Computed values

Crystal & Symmetry & Functional & Result & expt. \\
\hline
Mo$_3$O$_{12}$Rb$_2$Zn$_2$ & P2$_1$/c & r²SCAN+U & ρ 4.05 g/cc; energy above the lowest-energy combination of other phases -13 meV per atom & - \\
epsilon-tantalum nitride & P$\bar{6}$2m & DFT (PBEsol) & ρ 14.44 g/cc; energy above the lowest-energy combination of other phases -92 meV per atom; N(E$_F$) 0.09 per eV per atom & density = 14.3 g/cm³ (ε, hexagonal) \\
LaNb2O6 & C2/m & DFT (r2SCAN) & ρ 5.45 g/cc; energy above the lowest-energy combination of other phases 70 meV per atom; cohesive energy per atom 6.90 eV per atom; N(E$_F$) 0.08 per eV per atom & - \\
stannite Cu2CdGeSe4 & I-42m & r²SCAN+rVV10 & ρ 5.73 g/cc; energy above the lowest-energy combination of other phases 2 meV per atom; cohesive energy per atom 3.46 eV per atom & density = 5.45 g/cm³ (α, stannite type) \\
GeSe$_3$Tm$_4$ & I4/mmm & r²SCAN+rVV10 & ρ 9.01 g/cc; energy above the lowest-energy combination of other phases -7 meV per atom; N(E$_F$) 0.30 per eV per atom & - \\
HgMg$_2$Te$_3$ & Cmc2$_1$ & r²SCAN+rVV10 & ρ 5.17 g/cc; energy above the lowest-energy combination of other phases 14 meV per atom; cohesive energy per atom 2.71 eV per atom & - \\
F$_6$HfTl$_2$ & P$\bar{3}$m1 & DFT (r2SCAN) & ρ 7.51 g/cc; energy above the lowest-energy combination of other phases 10 meV per atom; cohesive energy per atom 4.92 eV per atom & - \\
CuZnGaSe3 & I-42d & r²SCAN+rVV10 & ρ 5.53 g/cc; energy above the lowest-energy combination of other phases 4 meV per atom; cohesive energy per atom 3.47 eV per atom & - \\